{"compound": "(11-20) Ba₂ZnAl surface", "space_group": "R3m", "system": "6.7 Å film", "method": "BEEF-vdW", "remark": "doubtful: it includes the strain energy of another functional's geometry", "E_surf [J m⁻²]": 0.49}
{"compound": "(110) Pd₂AgSb surface", "space_group": "Fm-3m", "system": "11.4 Å film", "method": "WC", "remark": "doubtful: it includes the strain energy of another functional's geometry", "E_surf [J m⁻²]": 0.97}
{"compound": "W2CoPt", "space_group": "I4/mmm", "system": "(100) surface, 9.4 Å film", "method": "HSE06", "remark": "doubtful: it includes the strain energy of another functional's geometry", "E_surf [J m⁻²]": 3.51}
{"compound": "TaW2Mo", "space_group": "Imm2", "system": "(010) surface, 11.2 Å film", "method": "HSE06", "remark": "doubtful: it includes the strain energy of another functional's geometry", "E_surf [J m⁻²]": 3.41}
{"compound": "Ni7Zn3", "space_group": "C2/m", "system": "(010) surface, 3.6 Å film", "method": "SevenNet-0 (machine-learned potential)", "E_surf [J m⁻²]": 1.73}
{"compound": "(110) YTi₂Co₃ surface", "space_group": "P4/mmm", "system": "8.4 Å film", "method": "r²SCAN", "E_surf [J m⁻²]": 1.68}
{"compound": "(110) TaNbVW surface", "space_group": "F-43m", "system": "9.0 Å film", "method": "GGA-PBEsol", "E_surf [J m⁻²]": 2.72}
{"compound": "FeCo4", "space_group": "I4/m", "system": "(110) surface, 4.4 Å film", "method": "HSE06", "remark": "doubtful: it includes the strain energy of another functional's geometry", "E_surf [J m⁻²]": 2.46}
{"compound": "(110) SrSn₄ surface", "space_group": "Cmcm", "system": "18.3 Å film", "method": "HSE06", "remark": "doubtful: it includes the strain energy of another functional's geometry", "E_surf [J m⁻²]": 0.47}
{"compound": "(10-10) Sc₃RhGa₃Si₂ surface", "space_group": "P-62m", "system": "22.6 Å film", "method": "r²SCAN", "E_surf [J m⁻²]": 1.37}
{"compound": "Hf3Si", "space_group": "I-4", "system": "(100) surface, 10.8 Å film", "method": "r²SCAN", "E_surf [J m⁻²]": 2.08}
{"compound": "(11-20) Zn₃Al surface", "space_group": "R-3m", "system": "4.2 Å film", "method": "LDA", "remark": "doubtful: it includes the strain energy of another functional's geometry", "E_surf [J m⁻²]": 1.48}
{"compound": "(010) LiSbS surface", "space_group": "P2₁/m", "system": "10.9 Å film", "method": "HSEsol", "remark": "doubtful: it includes the strain energy of another functional's geometry", "E_surf [J m⁻²]": 0.55}
{"compound": "4H-Ag", "space_group": "P63/mmc", "system": "(11-20) surface, 7.2 Å film", "method": "HSE06", "remark": "doubtful: it includes the strain energy of another functional's geometry", "E_surf [J m⁻²]": 0.87, "observed": "Ag (Fm-3m): mean surface energy = 1.14 J/m² (crystal-vapour)"}
{"compound": "CsLiCl2", "space_group": "P4/nmm", "system": "(001) surface, 9.4 Å film", "method": "r²SCAN", "E_surf [J m⁻²]": 0.10}
{"compound": "(10-10) In₂AlAs₃ surface", "space_group": "P6₃mc", "system": "7.3 Å film", "method": "LDA", "remark": "doubtful: it includes the strain energy of another functional's geometry", "E_surf [J m⁻²]": 0.62}